Computed values

boundary diffusion of Si in hcp Ru along the (20-21)[1-210] symmetric tilt boundary by RPBE (remark: the same calculation in r2SCAN missed its lab check) → segregation energy from its most stable site in bulk Ru (negative if bound) -0.64 eV